| Formula | Case | Theory | Remark | ΔE_elec of reaction [eV] | Reaction free energy at 200 °C with each gas at 1 bar [eV] | Reaction free energy at 300 °C with each gas at 1 bar [eV] | Reaction free energy at 400 °C with each gas at 1 bar [eV] |
|---|---|---|---|---|---|---|---|
| growth of solid Ti5Si3 from vapor-phase reactants (5 Ti(CH3)Cl3 + 7 Si3H8 → Ti5Si3 + 3 SiH3CH3↑ + 15 SiH3Cl↑ + 2 CH4↑) | - | optB88-vdW//rev-vdW-DF2 | this method missed its lab check, putting depositions too far uphill | -2.86 | -6.04 | -6.70 | -7.35 |
| the reaction HfCp2Cl2(g) + 11/3 SiH2Cl2(g) → HfSi(s) + 5/3 CpH(g) + 5/3 SiHCl3(g) + SiCl2(g) + 5/6 C2H4(g) + 7/3 HCl(g) | - | r2SCAN+rVV10//rev-vdW-DF2 | this method missed its lab check, putting depositions too far uphill | 5.65 | 3.68 | 3.27 | 2.87 |
| reaction Cu(hfac)2(g) + 3 (CH3)3CNH2(g) → Cu(s) + Hhfac(g) + 3 CH3C(CH2)CH3(g) + 3 HCN(g) + 2 CO(g) + 6 HF(g) | Hhfac: hexafluoroacetylacetone (enol), hfac: hexafluoroacetylacetonate | rev-vdW-DF2 | this method missed its lab check, putting depositions too far uphill | 6.42 | -2.96 | -4.71 | -6.46 |
| reaction 1/2 [RhCl(CO)2]2(g) + 1/2 H2O2(g) → Rh(s) + 2 CO(g) + 1/2 O2(g) + HCl(g) | - | rev-vdW-DF2 | this method missed its lab check, putting depositions too far uphill | 2.37 | 0.50 | 0.16 | -0.17 |
| reaction 3 Mo(N(CH3)2)4(g) + SiHCl3(g) → Mo3Si(s) + 12 CH3NCH2(g) + 5 H2(g) + 3 HCl(g) | - | rev-vdW-DF2 | this method missed its lab check, putting depositions too far uphill | 10.65 | -2.54 | -4.86 | -7.20 |
| reaction Zr(N(CH3)2)3Cp(g) + 2 [Al(N(CH3)2)3]2(g) → ZrAl3(s) + AlCp(g) + 15 CH3NCH2(g) + 15/2 H2(g) | - | rev-vdW-DF2 | this method missed its lab check, putting depositions too far uphill | 26.10 | 8.21 | 5.07 | 1.92 |
| reaction Ir(CH2CHCH2)(CO)3(g) → Ir(s) + 3/2 C2H2(g) + 3 CO(g) + H2(g) | - | r2SCAN+rVV10//rev-vdW-DF2 | this method missed its lab check, putting depositions too far uphill | 5.68 | 2.19 | 1.56 | 0.93 |
| reaction Ni(dmap)2(g) + AlH3(N(CH3)3)(g) → NiAl(s) + 2 CH3N(CH3)CH2C(CH3)O(g) + N(CH3)3(g) + 5/2 H2(g) | dmap: 1-dimethylamino-2-propoxide | r2SCAN+rVV10//rev-vdW-DF2 | this method missed its lab check, putting depositions too far uphill | 0.09 | -3.04 | -3.61 | -4.19 |